MS2 gives ordered HgS0.5Se0.5 in Cm a theoretical band gap of 0.0 eV.

vdW-DF2 predicts that ordered Hf0.25Ti0.75Si in Pmmm has a theoretical band gap of 0.0 eV.